DFT results

triclinic ordered Ga1.125Al0.875O3 in P1, #1 / DFT (r2SCAN) / bulk modulus: 208 GPa
rhombohedral TiTa4N5 in R-3m, #166 / DFT (r2SCAN) / bulk modulus: 348 GPa